Task: estimate the r²SCAN result for Ta2Cu (I4/mcm).
Answer: ρ 14.86 g/cm³, ΔE vs. competing phases 35 meV/atom, atomisation energy per atom 6.57 eV atom⁻¹ and density of states at the Fermi energy 0.62 per eV per atom

Q: What does r2SCAN+rVV10 give for MgC20N2F28 (P-1)?
A: The ρ is 2.39 g/cm³, the ΔE vs. competing phases is 309 meV/atom and the atomisation energy per atom is 4.95 eV atom⁻¹.